* a-Y2Si2O7, reaction Y-O + H2O → Y-OH + H-O of one molecule with one Y-O bond, at one 2.26 Å bond picked for a low product, with the attacked Y bonded to 8 O, and the leaving O to 1 Si and 2 Y at angles of 98° and 141° to the bond: r2SCAN+rVV10 (remark: a learned potential made the glass; other bonds change too; the attacked bond doesn't fully break) zero-point energy correction to the reaction energy (relative to the free gas and the empty glass) 0.10 eV
* otherwise H-saturated Si(110), reaction CH3* + H* → CH4(g) (recombinative desorption) at two top atoms that surface each other across a trough (Ge-CH3 and Ge-H), lateral cell area of 1.25 nm²: r2SCAN+rVV10 (remark: a state with two lone dangling bonds may have a lower, spin-polarized form) zero-point energy correction to the reaction energy to the separated products 0.01 eV
* Si(111) with one F on each top Si atom, etch step (*Si)3SiF + F(g) → (*Si)2SiF2 + *Si• (F• breaking the Si-Si back bond), A = 1.15 nm² per surface cell: r2SCAN+rVV10 (remark: its electronic state is in doubt) change in zero-point energy from the separated reactants to the product 0.06 eV
* amorphous Al3O3N, reaction Al-N + H2O → Al-OH + H-N of one molecule with one Al-N bond, at one 1.88 Å bond picked for a low product, with the attacked Al bonded to 4 O and 1 N, and the leaving N to 4 Al at angles of 89°, 109° and 110° to the bond: r2SCAN+rVV10 (remark: a learned potential made the glass; other bonds change too; the molecule splits at another bond first; the attacked bond doesn't fully break) zero-point energy correction to the reaction energy (relative to the free gas and the empty glass) 0.12 eV
* amorphous Zr2Al2O7, reaction Al-O + H2O → Al-OH + H-O of one molecule with one Al-O bond, at one 1.81 Å bond picked as typical, with the attacked Al bonded to 5 O, and the leaving O to 1 Al and 2 Zr at angles of 112° and 133° to the bond: r2SCAN+rVV10 (remark: a learned potential made the glass; other bonds change too; the attacked bond doesn't fully break) zero-point energy correction to the reaction energy (relative to the free gas and the empty glass) 0.17 eV
* a-HfAl2O5, reaction Hf-O + H2O → Hf-OH + H-O of one molecule with one Hf-O bond, at one representative 2.23 Å Hf–O bond, attacked Hf coordinated by 5 O, leaving O by 1 Al and 2 Hf at 100° and 140° to that bond: r2SCAN+rVV10 (remark: a learned potential made the glass; other bonds change too; the molecule falls apart with no barrier) zero-point energy correction to the reaction energy (relative to the free gas and the empty glass) 0.14 eV
* a-SiBCN containing 8 at.% H (Si28B24N54C8H10 cell), reaction B-N + NH3 → B-NH2 + H-N of one molecule with one B-N bond, one typical site, d(B–N) = 1.45 Å, attacked B bound to 2 N + 1 C, leaving N to 1 B + 2 Si, ∠(attacked–leaving–neighbor) = 104°, 116°: r2SCAN+rVV10 (remark: the glass is a bond-switching model; other bonds change too; this glass's gap and easiest reactions may be those of defects; the attacked bond doesn't fully break) zero-point energy correction to the reaction energy (relative to the free gas and the empty glass) 0.20 eV
* SiO2(101) (α-cristobalite, 4.9 F/nm²), etch step (*O)2SiF2 + ClF3(g) → (*O)SiF3 + *OClF2 (ClF3 breaking the Si-O back bond; once the site has reacted with 1 HF), 1.63 nm² slab model: r2SCAN+rVV10 (remark: other bonds change too) zero-point vibrational energy (ZPVE) contribution to the reaction energy from isolated reactants to product 0.03 eV
* Ir(111) whose terrace holds 1.0 Br atoms per nm², etch step *IrBr + *Br → IrBr2(g) (the Ir is an adatom, and takes Br from the terrace), A = 1.02 nm² per surface cell: r2SCAN+rVV10 (remark: the open-shell product is less sure) zero-point correction to the reaction energy to the separated products -0.02 eV
* amorphous Si3N4 with surface concentrations [F] = 4.3 nm⁻² and [NH] = 4.3 nm⁻², etch step (*N)SiF3 + HF(g) + HF(g) → *NH + HF(g) + SiF4(g) (HF breaking the last Si-N back bond, with a second HF as the proton's relay; once the site has reacted with 2 HF), Si site with initial Si-F bond lengths of 1.57, 1.57 and 1.58 Å and Si-N of 1.68 Å, cleavage of the 1.68 Å bond, 1.16 nm² surface cell: r2SCAN+rVV10 (remark: its edge-sharing tetrahedra may be unusually reactive; one patch of a glass that a learned potential made; one site of one small amorphous model; the reference surface relaxed to a lower form; the surface is metastable, as it has a lower form) ZPE correction to the reaction energy (separated reactants → separated products) 0.08 eV
* bare CoSi2(111), ending in a Si-Co-Si trilayer, etch step XeF2(g) → F (on 1 Si) + XeF (on 1 Si) (XeF2 breaking its Xe-F bond), 1.10 nm² cell: r2SCAN+rVV10 change in zero-point energy from the separated reactants to the product 0.02 eV
* a-La2Si2O7, reaction La-O + HF → La-F + H-O of one molecule with one La-O bond, for one 2.38 Å bond chosen for a low-energy transition state, attacked La bonded to 6 O, leaving O bonded to 1 Si and 2 La at 105° and 138° to that bond: r2SCAN+rVV10 (remark: a learned potential made the glass; other bonds change too; the molecule falls apart with no barrier; the attacked bond doesn't fully break) zero-point energy correction to the reaction energy (relative to the free gas and the empty glass) 0.08 eV
* Al(111) whose terrace holds 8.2 F atoms per nm², etch step *AlF + *F → AlF2(g) (the Al is an adatom, and takes F from the terrace), A = 1.10 nm² per surface cell: r2SCAN+rVV10 (remark: other bonds change too; the initial surface has a lower form; the open-shell product is less sure) zero-point correction to the reaction energy to the separated products -0.05 eV
* amorphous SiCN:H dielectric whose H atomic fraction is 39% (represented by Si36N22C28H54), reaction Si-N + HBr → Si-Br + H-N of one molecule with one Si-N bond, cleavage of one typical 1.77 Å bond between the attacked Si (bonded to 3 N, 1 C) and N (bonded to 3 Si, at 118° and 122° to the cleaved bond): r2SCAN+rVV10 (remark: the glass is a bond-switching model) zero-point energy correction to the reaction energy (relative to the free gas and the empty glass) 0.16 eV
* bare HfO2(-111) in the monoclinic phase, reaction MoF6 → MoF5* + F* (dissociative adsorption), lateral cell area of 1.31 nm²: r2SCAN+rVV10 (remark: a further reaction gives a lower product) zero-point correction to ΔE_rxn, from the separated reactants to the product 0.03 eV
* fluorinated α-Al2O3(0001), with 15.3 F per nm², ligand transfer F* + Hhfac → hfac* + HF, which hands hfac to a top Al atom (originally bonded to 3 O and 3 F), 1.37 nm² cell: r2SCAN+rVV10 (remark: the ligand ends on another atom) ZPE correction to the reaction energy (separated reactants → separated products) -0.14 eV